DFT results

r²SCAN + harmonic transition-state theory run on As dangling bond backed by two Ga and one As, near the Al2O3/As-terminated GaAs(001) interface, 1.2 Å into the GaAs from interface 1, the upper As-terminated (001) face of GaAs against Al2O3, total charge 0, reaction: As• + H2O → As-OH + H (remark: one path at one site in one model; the released atom ends up bonded, not free; only H's modes are counted; no tunnelling; not checked against measurements) finished: forward H/D kinetic isotope effect at 125 °C = 5.5, forward H/D kinetic isotope effect at 400 °C = 2.8, hydrogen-to-deuterium isotope effect on the backward reaction rate at 125 °C = 2.2, hydrogen-to-deuterium isotope effect on the backward reaction rate at 400 °C = 1.8
RPBE//r²SCAN+rVV10 run on clean Ag(111) surface after uptake of 1.2 F atoms/nm², reaction 1/2 F2(g) → F(surface), cell area 0.86 nm² (remark: r2SCAN+rVV10 missed its lab check) finished: avg. reaction energy, zero to current coverage = -2.24 eV
PBE0-D3(BJ)/SMD//B3LYP-D4 run on Si(CH3)2(OH)–OSi(OH)3 + HF·H3O⁺ (aqueous Si–O cleavage, low-k OSG cluster model), 3 extra explicit H2O, [preassociated etchant] = 1 M, direct route, no adduct (remark: this method missed its lab check) finished: Gibbs free energy of association of the separated reactants into the reactant complex at 25 °C = 5.3 kJ mol⁻¹, G(product complex) − G(separated reactants) at 25 °C = 1.7 kJ mol⁻¹
HSE06 run on m-ZrO2, complex formed by an Al substitutional on Zr and a F interstitial defect (Al_{Zr}–F_{i}), charge -1, spin 1/2, about C1 symmetry, nucleus: Zr with 7 O at 2.09 to 2.29 Å and 1 F at 2.15 Å, 2.21 Å from the atom with the most spin (remark: this charge is never the stable one; the isotropic part is numerically unsure by about 3 MHz; the isotropic part lacks core polarization) finished: A(⁹¹Zr) principal value (smallest in magnitude) = 11.8 MHz, zirconium-91 principal hyperfine coupling (intermediate in magnitude) = 12.2 MHz, ⁹¹Zr principal hyperfine coupling constant of largest magnitude = 14.3 MHz
r²SCAN run on N replacing O near the interface of an amorphous Al2O3 layer on amorphous InGaZn4O7, z = 5.2 Å into a-Al2O3 (z = 0 at interface 1), bonding neighbors: 3 Al (remark: one site in one model; the same calculation in HSE06 missed its lab check) finished: defect effective U parameter centered on charge state 0 = 0.20 eV
PBEsol ΔSCF on r²SCAN geometries run on wurtzite GaN, complex formed by a Cd substitutional on Ga and a Be interstitial defect (Cd_{Ga}–Be_{i}), charge +1, atom: N with 1 Be at 1.60 Å, 3 Ga at 1.98 Å and 1 Cd at 2.30 Å, 1.6 Å from the defect (remark: such values missed their lab check) finished: N 1s core-electron binding energy shift (ΔCEBE) relative to the pristine lattice = 0.57 eV
r²SCAN+rVV10 run on a single Ag adatom on W(110) under 1.5% of biaxial tension finished: nearest-neighbour distance to W at the saddle point for the most facile hop = 2.69 Å, height h at the TS of the most favorable hop, above the top atom of the clean surface = 2.27 Å, atoms-in-molecules (AIM) charge at the saddle point of the minimum-barrier hop = -0.17 e, adatom spin moment magnitude (Hirshfeld) at the lowest-barrier hopping saddle point = 0.00 Bohr magnetons
HISS + transition-state theory with a kT/h prefactor run on a regular Si-Si bond near the interface of SiO2 on Si(001) (model 2), 1.9 Å into the Si from interface 1, total charge 0, reaction: Si-Si + HCl → Si-Cl + H-Si (remark: one path at one site in one model; not checked against measurements) finished: log10 of the zero-point-energy-corrected forward reaction frequency in Hz (s⁻¹) at 125 °C = 0.7, log10 of the zero-point-energy-corrected forward reaction frequency in Hz (s⁻¹) at 400 °C = 5.9, log10 of the reverse-reaction rate per second with zero-point vibrational energy correction, 125 °C = -7.5, log10 of the reverse-reaction rate per second with zero-point vibrational energy correction, 400 °C = 1.1
r²SCAN on r²SCAN+rVV10 geometries run on Pca2_1 Hf0.5Zr0.5O2 (101) slab in vacuum (8 cation layers), alternating hafnium and zirconium planes, polar along c, oxygen atoms added in peroxide form, 3 for every 37 Å² of each face (remark: not checked against measurements; includes the effect of the field from its faces' net charge) finished: surface excess energy per unit area relative to the parent crystal and gaseous O2 at 0 K, averaged over both sides = 2.326 J/m^2, ΔE vs. bulk m-phase (P21/c) and free O2 at 0 K = 722.6 meV per cation
r²SCAN run on amorphous Ga-Zn oxide (Ga:Zn = 5:1), O atom (bonded to 1 Ga and 2 Zn; 3.96 Å from the defect) at interstitial H (charge -1; as H on metal; nearest metals Ga at 1.5 Å, Ga at 2.4 Å, Ga at 2.6 Å, Ga at 3.0 Å and Ga at 3.1 Å) (remark: not checked against measurements; a learned potential made the glass; usually not the lowest form at this charge; without the cell's charged background, about 0.2 eV higher per unit of positive charge; with the core hole its sign may differ) finished: initial-state O 1s core-level binding energy shift relative to the O average in the defect-free film = -0.38 eV, initial-state O 1s core-level binding energy shift relative to the same atom in the defect-free structure = 0.04 eV
LDA run on 8-formula-unit SrZrO3 perovskite supercell with 1 Nb substituted for Zr and 1 N for O, most stable configuration found, fully relaxed, P1 symmetry, pseudocubic a ≤ b ≤ c (remark: the same calculation in PBEsol on the r2SCAN+rVV10 structure missed its lab check) finished: optical dielectric constant along the a axis = 4.80, high-frequency dielectric constant along b = 4.84, optical permittivity ε∞ along c = 5.01
LAK on r²SCAN geometries run on amorphous InGaZnO4, Zn atom (neighbours O at 1.94 and 2.01 Å; H at 1.61 Å; nearest metal Ga at 2.76 Å; 1.61 Å from the defect) at an O vacancy with one H 2.2 Å away (charge -1; as H on metal; the missing O was bonded to 1 Ga and 2 Zn; the metals nearest to the vacant site are Zn at 1.6 Å, Ga at 1.7 Å, Zn at 1.7 Å, Zn at 2.7 Å and Zn at 3.3 Å) (remark: such values missed their lab check; a learned potential made the glass; it may ionize in a larger cell; metals trap two of the electrons, and in HSE06 such forms are almost never as stable as charge +1) finished: zinc-67 quadrupolar coupling C_Q = 23.1 MHz, EFG tensor asymmetry = 0.80
ωB97M-V/SMD//B3LYP-D4 run on transition state in the aqueous cleavage of the Si-H bond of SiH2(CH3)-H (a cluster model of hydrogen-rich SiC or SiCO) by water, 3 further explicit waters, in pure water, direct path with no adduct; at this point: Si-O forms, Si-H breaks and 4 H transfers finished: Si-H WBO (bond to leaving group) = 0.58, intrinsic atomic orbital (IAO) charge on the Si center = 0.96 e, leaving H atom charge (IAO) = -0.34 e, Wiberg bond order of the Si–O bond being formed = 0.44
harmonic transition-state theory on RPBE//rev-vdW-DF2 run on reaction Mo(CH3NCH2)(N(CH3)2)* → Mo(N(CH3)2)* + CH3NCH2* on Mo/Si-terminated tetragonal MoSi2(110) (remark: the saddle has no imaginary mode on a rigid slab; a much lower path may exist) finished: log10 of the rate constant of the forward reaction in s⁻¹ at 200 °C = -0.1, log10 of the rate constant of the forward reaction in s⁻¹ at 300 °C = 2.3, log10 of the rate constant of the forward reaction in s⁻¹ at 400 °C = 4.0, log10 of the site-normalized backward rate constant in s⁻¹ at unit coverages, 300 °C = 4.1
r²SCAN run on amorphous indium gallium zinc oxide with an atomic ratio of In:Ga:Zn = 1:2:1, Ga atom (bonded to 5 O; 3.86 Å from the defect) at an O vacancy with two H 2.2 and 4.7 Å away (charge +2; as one H on metal and a hydroxyl; the missing O was bonded to 2 In, 1 Ga and 1 Zn; the metals nearest to the vacant site are Zn at 2.0 Å, Ga at 2.1 Å, In at 2.5 Å, In at 2.9 Å and Ga at 3.2 Å) (remark: such values missed their lab check; a learned potential made the glass) finished: nuclear quadrupole coupling constant C_Q of ⁷¹Ga = -12.2 MHz, EFG tensor asymmetry = 0.41
ωB97M-V/SMD//B3LYP-D4 run on first TS of aqueous H2O2-mediated Si-Si bond oxidation in the silicon model cluster SiH2(SiH3)-SiH3, 2 further explicit waters, etchant at 1 mol/L, multistep oxidation; at this point: Si-O forms finished: Si(central)–Si(leaving) Wiberg index = 0.99, intrinsic atomic orbital (IAO) charge on the Si center = 0.20 e, leaving Si atom charge (IAO) = 0.46 e
rev-vdW-DF2 run on α-quartz SiO2(10-10) surface with 7.6 vicinal silanols/nm², band of the rock of CH3 bonded to Si (the highest in wavenumber of 3 such; 3 modes per cell) at the reacting site after the step O-H* + SiMe3(NMe2) → O-SiMe3* + HNMe2, simulation cell of 1.3 nm² (remark: not checked against measurements; the product may have lower forms) finished: surface-normal component of the infrared intensity per cell = 79 km/mol
PBE0-D3(BJ)/SMD//B3LYP-D4 run on hydrolytic cleavage of Si-O in Si(OH)3-OH facilitated by NH3, in water, with 3 extra explicit water molecules and 1 M etchant, via an associative route (remark: this method missed its lab check; the change with temperature is unreliable) finished: log10 of the per-bond transition state theory rate in s⁻¹ at 80 °C in 1 M etchant = 1.8
r²SCAN+rVV10//rev-vdW-DF2 run on reaction 2 Pt(s) + SiH(CH3)3(g) → Pt2Si(s) + 1/2 C(s) + 5/2 CH4(g) (remark: not checked against measurements) finished: reaction energy without zero-point or thermal corrections = -2.58 eV, Gibbs free energy of reaction at 200 °C and 1 bar partial pressure of each gas = -3.30 eV, Gibbs free energy of reaction at 300 °C and 1 bar partial pressure of each gas = -3.45 eV, Gibbs free energy of reaction at 400 °C and 1 bar partial pressure of each gas = -3.59 eV
r²SCAN run on amorphous In-Zn oxide (In:Zn = 1:2), O atom (of a hydroxyl; neighbours In at 2.17 Å (which has 6 O), In at 2.18 Å (6 O), Zn at 2.19 Å (4 O); H at 0.970 Å; 0.97 Å from the defect) at an O vacancy holding two H (charge +2; as one H on metal and a hydroxyl; the missing O was bonded to 1 In and 3 Zn; nearest metals Zn at 1.7 Å, In at 1.9 Å, Zn at 2.2 Å, Zn at 2.7 Å and In at 3.3 Å) (remark: not checked against measurements; a learned potential made the glass; without the cell's charged background, about 0.2 eV higher per unit of positive charge; with the core hole its sign may differ) finished: initial-state O 1s core-level binding energy shift relative to the O average in the defect-free film = 1.12 eV, initial-state O 1s core-level binding energy shift relative to the same atom in the defect-free structure = 1.83 eV
rev-vdW-DF2//r²SCAN+rVV10 run on H-terminated 4H-SiC(0001) (one H per surface Si atom), etch step (*C)Si(OH)3 + H2O(g) → *CH + Si(OH)4(g) (H2O breaking the last Si-C back bond; once the site has reacted with 2 H2O), in-plane cell area of 0.98 nm² (remark: r2SCAN+rVV10 missed its lab check on barriers; may include the relief of strain in an etched pit; on the hexagonally stacked one of this polytype's two terraces) finished: reverse activation energy relative to the adsorbed products = 4.21 eV
LDA run on N-doped Pca2₁ HfO2 with N substituting on 3.12% of the anion sublattice and compensating O vacancies on 1.56% of O sites, (111) film at -2% biaxial strain (Hf32O61N2 cell), homogeneous polar-to-reversed-polar path via tetragonal symmetry (remark: not checked against measurements; the tetragonal structure is distorted) finished: polarization reversal barrier = 59.1 meV per formula unit, reaction energy of polarization switching, E_final − E_initial, without dopant rearrangement = 29.2 meV per formula unit, half the switched polarization along c = 55.2 μC/cm²
r²SCAN+rVV10 run on GeSe with an amorphous structure, reaction Ge-Se + CH3OH → Ge-OCH3 + H-Se of one molecule with one Ge-Se bond, at one 2.4 Å bond picked as typical, with the attacked Ge bonded to 2 Se and 2 Ge, and the leaving Se to 2 Ge at an angle of 96° to the bond, at the transition state (remark: a learned potential made the glass) finished: Bader charge on Ge at the site of attack = 0.82 e, Bader charge q(Se) of the leaving atom = -0.38 e, QTAIM charge of the molecule's O atom = -1.18 e, q_Bader(transferred H) = 0.22 e
rev-vdW-DF2//r²SCAN+rVV10 run on acetylacetone (enol) adsorbed on fluorinated bixbyite Y2O3(111), with 9.3 F per nm², coverage 0.52 per nm², reacted: split into C5H7O2 (on Y) and H (on O), 1 O-H bond opened (remark: not checked against measurements; one of several forms of this termination; other products may be lower) finished: reaction energy for chemisorption from the gas, with reaction at the surface (negative = exothermic) = -1.35 eV
r²SCAN run on cubic Al2Pt [Fm-3m], fluorite structure, [100] tension at a constant hydrostatic pressure of 8 GPa, other stress components relaxed, stress and strain relative to the hydrostatic state (remark: past the first instability in r2SCAN) finished: ε_trans (⊥ load, ⊥ [010]) at ε_axial = +55% = -13.9 %, ε_trans (⊥ load, ⊥ [010]) at ε_axial = +57.5% = -14.2 %, ε_trans (⊥ load, ⊥ [010]) at ε_axial = +60% = -14.5 %, ε_trans (⊥ load, ⊥ [010]) at ε_axial = +62.5% = -14.9 %, ε_trans (⊥ load, ⊥ [010]) at ε_axial = +65% = -15.3 %
HSE06 on r²SCAN geometries run on non-crystalline In-Ga oxide of metal composition In:Ga = 1:2, Ga atom (neighbours O at 1.81, 1.86 and 1.88 Å; H at 1.58 Å; nearest metal Ga at 2.90 Å; 1.58 Å from the defect) at an O vacancy holding one H (charge 0; as H on metal; the missing O was bonded to 1 In and 2 Ga; nearest metals Ga at 1.7 Å, In at 2.1 Å, Ga at 2.4 Å, In at 3.0 Å and Ga at 3.6 Å) (remark: not checked against measurements; a learned potential made the glass; it may ionize in a larger cell; this method's Ga and In couplings were 30 to 70% too small in two measured radicals; the isotropic part lacks core polarization; this form is never the stable one in HSE06) finished: isotropic hyperfine parameter for ⁶⁹Ga = 125 MHz, smallest-magnitude principal value of the ⁶⁹Ga hyperfine tensor = 114 MHz, principal ⁶⁹Ga hyperfine coupling constant of intermediate magnitude = 115 MHz, ⁶⁹Ga hyperfine coupling Azz (largest-magnitude principal value) = 145 MHz
PBEsol ΔSCF on HSE06 geometries run on SiO2/Si3N4 stack, N atom (bonded to 1 N at 1.49 Å, 2 Si at 1.81 to 1.88 Å and 1 Al at 1.97 Å; bonded to the added Al; 2.7 Å into the amorphous Si3N4 from the interface) at a Si dangling bond (backed by three N) with Al in place of the Si (charge +2; 1.4 Å into the amorphous Si3N4 from the interface) in a stack (remark: atoms' shifts narrowly missed their lab check; one small model of the interface; atoms move off their sites) finished: N 1s binding energy shift with respect to the same atom without the defect = 3.61 eV, initial-state part of the defect-induced N 1s BE shift (same atom, with vs. without the defect) = 3.86 eV, final-state relaxation contribution to the N 1s BE shift vs. the same atom with no defect = -0.25 eV
RPBE//r²SCAN+rVV10 run on rutile GeO2 with 0.9 substitutions per nm² (2 F for one O) on its originally clean (110) facet, reaction O(surface) + F2(g) → 2 F(surface) + 1/2 O2(g), cell area 1.07 nm² (remark: not checked against measurements; sensitive to the slab's thickness) finished: avg. reaction energy, zero to current coverage = -4.05 eV
RPBE//rev-vdW-DF2 run on reaction chd* → cyclo[CH2CHCHCHCHCH]* + H* on Mo(110) precovered with 1.7 PhEt per nm², 1.75 nm² cell, PhEt: ethylbenzene, chd: 1,3-cyclohexadiene (remark: the layer rearranges into a higher form than its reference, and a lower one may exist; the search may have missed a lower arrangement of the layer; any barrier to entering the layer is left out) finished: transition-state energy relative to the gas-phase reactant = 0.12 eV
r²SCAN ΔSCF on r²SCAN+rVV10 geometries run on bare Co(0001) slab, Cl atom (bonded to 3 Co of the surface) of the adsorbed product of the step AlCl3 → AlCl2* + Cl*, surface coverage 1.19 nm⁻² (remark: not checked against measurements; the product may have lower forms) finished: Cl 2p3/2 binding energy shift relative to Cl bonded to Al in gas-phase AlCl3 (work function of the adsorbate-free surface added) = -2.78 eV, Cl 2p3/2 BE shift, initial-state part (adsorbate-free surface WF added, reference: Cl bonded to Al in gas-phase AlCl3) = 0.62 eV, electronic relaxation part of the work-function-corrected chlorine 2p3/2 XPS shift vs. Cl attached to Al in AlCl3 vapour (Φ of the adsorbate-free surface added) = -3.40 eV
r²SCAN+rVV10 run on oxygen dangling bond (two hafnium neighbors) with added hydrogen close to the interface of amorphous HfO2 on single-layer WS2, d_int = 1.5 Å (in a-HfO2, from interface #2) (remark: one site in one model; shallow levels aren't counted; a lower structure may be missing) finished: stable charge state across the band gap of monolayer WS2 = 0.00 e
r²SCAN run on monoclinic HfO2 [P21/c], complex formed by a Si substitutional on Hf and an O vacancy (Si_{Hf}–V_{O}), oxygen site having 3 hafnium neighbours, mean distance 2.08 Å, excess of spin-up over spin-down worth 0 μB at charge -2 and 1 μB at charge -3, charge -2 relaxed to a metastable form (remark: it has rearranged away from the named sites; one charge is never the lowest (negative U); from an extrapolated curve; such values missed their lab check) finished: relaxation energy in charge state -3, from the equilibrium geometry of charge state -2 = 1.46 eV, mean number of phonons emitted (Huang–Rhys factor) on relaxing in charge state -3 from the charge -2 geometry = 41